When the (40-1) Cr₂NiSe₄ surface (C2/m) (terminated by Se over Cr, Se and Ni, from the bulk band edges) is calculated with DFT-HSE06, the ionization potential is 6.05 eV.
We ran r2SCAN with HSE06 band edges on a V_Se center in Al₄As₄CdSe (R3m) (remark: further charges may be stable) and found that its transition level ε(0/2+) measured from the VBM is 0.32 eV, its transition level ε(0/2+) measured down from the CBM is 1.92 eV, its transition level ε(-/0) measured from the VBM is 1.73 eV, its transition level ε(-/0) measured down from the CBM is 0.51 eV, its transition level ε(2-/-) measured from the VBM is 1.90 eV and its transition level ε(2-/-) measured down from the CBM is 0.34 eV.
When a substitutionally disordered alloy of PbSe₀.₁₁₁S₀.₈₈₉ (Fm-3m) is calculated with r2SCAN+rVV10, the average Pb–Se nearest-neighbor distance is 3.03 angstrom and the average Pb–S nearest-neighbor distance is 2.98 angstrom.
When a neutral V_O center in Ca₄O₉Ru₂ (P2₁/c) (site 4e at 0.13 0.04 0.86, O-rich) is calculated with DFT-r2SCAN, the E_f (unrelaxed) is 4.19 eV and the Δμ_tot is 0.0 Bohr magnetons.
We ran CCSD(T) embedded in RPA+ on migration of the Si_Ga–V_Ga pair in zinc-blende gallium monoarsenide (-2 charge state) (remark: this method missed its lab check) and found that its migration energy for three-dimensional diffusion is 2.45 eV.
We ran r2SCAN+rVV10 with HSE06 band edges on a V_Cs center in CdCsErTe₃ (Cmcm) (in the growth that favours it most) and found that its charge-state 0 formation energy (EF at the VB maximum) is 1.16 eV and its charge-state -1 formation energy (EF at the VB maximum) is 1.21 eV.
When the (11-20) Mo₃Sb₂V₃ surface (R32) (terminated by 2 V over VMo and, on the other side, terminated by 2 Sb over 2 Mo) is calculated with DFT-r2SCAN, the surface energy averaged over both terminations is 2.18 J/m² and the average isotropic surface stress (positive = tensile) is 3.9 N/m.
When a Na_Ba center in Ba₃NaO₆Ta (R-3c) is calculated with DD-RSH-CAM (remark: further charges may be stable), the transition level ε(-/+) measured from the VBM is 1.90 eV and the transition level ε(-/+) measured down from the CBM is 4.44 eV.
When a neutral V_B center in B₄Ir₃Sc (P6₃/m) (site 2b at 0 0 0, B-rich) is calculated with DFT-r2SCAN, the E_f (unrelaxed) is 1.08 eV and the Δμ_tot is 0.0 Bohr magnetons.
When Be on B's site in h-BN (P63/mmc) is calculated with DD-RSH-CAM (remark: further charges may be stable), the transition level ε(-/0) measured from the VBM is 1.51 eV and the transition level ε(-/0) measured down from the CBM is 5.23 eV. When BN (cubic, F-43m) is measured, the defect level above the valence band is 0.23 eV (single crystal, for Be, 298 to 873 K, acceptor, activation energy from resistance slope, resistance vs temperature). When BN (zinc blende, F-43m) is measured, the defect level above the valence band is 0.3 eV (for Be, acceptor, activation energy, electrical measurements).
We ran DFT-r2SCAN on the (101) surface of ZrO2 (P42/nmc) (ending in O over O and 2 Zr, from the bulk band edges) and found that its ionization potential is 7.46 eV.
When a V_Ti center in anatase titanium(IV) oxide is calculated with DFT-HSE06, the total magnetic moment in charge state -4 is 0 Bohr magnetons.
We ran DFT-HSE06 on the (La_Al–Hᵢ) defect complex in sapphire (aluminum(III) oxide) (remark: the host may rearrange around La_Al–H_i(+3)) and found that its Eb (La_Al²⁺ + Hᵢ⁺ → (La_Al–Hᵢ)³⁺, isolated defects minus complex) is -0.15 eV.
When Ag₂AsCuS₄ (I-4) is calculated with DFT-r2SCAN, the formation energy is -0.19 eV atom⁻¹.
We ran r2SCAN with HSE06 band edges on a Cl_O center in KO₁₃P₄Ta (P2₁2₁2₁) (site 4a at 0.1 0.4 0.92) (remark: further charges may be stable) and found that its ZPL energy for hole capture by the 0 charge state is 3.90 eV, its relaxation energy for hole capture in charge state 0 is 0.96 eV, its average vibrational quantum for hole capture by a center of charge 0 is 111 meV, its lower bound on the Huang–Rhys factor S for hole capture in charge state 0 is 8.6, its classical barrier for nonradiative hole capture in charge state 0 is 2.24 eV and its photoluminescence peak energy for radiative recombination of a valence-band hole with the defect in charge state 0 is 2.94 eV.
When a N_S center in Cu₂HgSSiTe₃ (Cm) is calculated with r2SCAN+rVV10 with HSE06 band edges, the transition level ε(-/0) measured from the VBM is 0.02 eV and the transition level ε(-/0) measured down from the CBM is 0.77 eV.
When the (100) Dy₃InS₆ surface (Pnnm) (terminated by S over a half-occupied layer of Dy, DyS and 2 S, from the bulk band edges) is calculated with DFT-HSE06 (remark: 4f levels left out), the electron affinity (EA) is 4.40 eV.
When the (01-12) surface of MgS (R3m) (ending in half a plane of Mg over S, Mg, S and Mg, from the bulk band edges) is calculated with DFT-HSE06, the electron affinity (EA) is 3.19 eV.
We ran r2SCAN with HSE06 band edges on a Li_Hg center in Cu₂GeHgS₃Se (Cm) (in the growth that favours it most) and found that its ΔHf (EF = E_VBM + Eg/2) is 0.22 eV.
We ran DFT-r2SCAN on the (0001) Ni2In-type GeMnNi surface (terminated by a half-occupied layer of Mn over NiGe) and found that its workfunction is 3.83 eV.
When Cl on C's site next to P on Si's site in 4H-SiC (P63mc) is calculated with DFT-HSE06, the Eb (Cl_C²⁺ + P_Si⁺ → (Cl_C–P_Si)³⁺, isolated defects minus complex) is -0.34 eV, the Eb (Cl_C⁺ + P_Si⁺ → (Cl_C–P_Si)²⁺, isolated defects minus complex) is 1.06 eV, the Eb (Cl_C⁰ + P_Si⁺ → (Cl_C–P_Si)⁺, isolated defects minus complex) is 1.29 eV, the Eb (Cl_C⁻ + P_Si⁺ → (Cl_C–P_Si)⁰, isolated defects minus complex) is 1.55 eV and the Eb (Cl_C⁻ + P_Si⁺ + e⁻ → (Cl_C–P_Si)⁻, isolated defects minus complex) is 1.57 eV.
We ran DFT-r2SCAN on the (001) NbPt₄Rh surface (Cmmm) (terminated by RhPt₂ over NbPt₂) and found that its workfunction is 5.18 eV.
We ran DFT-r2SCAN on a substitutionally disordered alloy of Nb₀.₅Sb₁.₅O₅ (C2/c) and found that its volume is 11.7 Å³ per atom.
We ran DFT-r2SCAN on Ca₃Ni₂O₇ (Cmc2₁) and found that its net magnetic moment μ is 0.00 μ_B/atom.
We ran DFT-HSE06 on interstitial Mg in Mg3HgSe4 (Pmn21) (remark: further charges may be stable) and found that its transition level ε(0/2+) measured from the VBM is 1.47 eV and its transition level ε(0/2+) measured down from the CBM is 1.10 eV.
We ran r2SCAN with HSE06 band edges on a La_Ca center in Ca₅S₆Sr (C2/m) (site 4g at 0 0.33 0, in the growth that favours it most) (remark: further charges may be stable) and found that its charge-state +1 formation energy (EF at the VB maximum) is -2.58 eV and its charge-state 0 formation energy (EF at the VB maximum) is 0.80 eV.
We ran r2SCAN with HSE06 band edges on Ge on P's site in LaSiP3 (P21/c) (site 4e at 0.16 0.06 0.46) and found that its emission FWHM at 300 K for electron capture in charge state 0 is 0.25 eV.
When the (10-11) PbSb2O6-type strontium metaantimonate surface (P-31m) (terminated by O over O and Sb) is calculated with DFT-r2SCAN, the surface energy σ is 0.98 J/m².
When Sn on Ge's site in SnGeO4 (Cmmm) (in the growth that favours it most) is calculated with r2SCAN with HSE06 band edges, the ΔHf (EF = E_VBM + Eg/2) is 0.04 eV.
When the (10-1) surface of Sr2MnReO6 (P21/c) (ending in O over O and O) is calculated with DFT-r2SCAN, the workfunction is 3.96 eV.
We ran DFT-HSE06 on the (In_Ge–Fᵢ) defect complex in diamond-cubic germanium and found that its transition level ε(2-/0) measured from the VBM is 0.56 eV and its transition level ε(2-/0) measured down from the CBM is 0.19 eV.
When a V_Cs center in Cl₆Cs₂ErNa (Fm-3m) (in the growth that favours it most) is calculated with r2SCAN+rVV10 with HSE06 band edges (remark: further charges may be stable), the charge-state +1 formation energy (EF at the VB maximum) is 1.84 eV, the charge-state 0 formation energy (EF at the VB maximum) is 1.79 eV and the charge-state -1 formation energy (EF at the VB maximum) is 3.24 eV.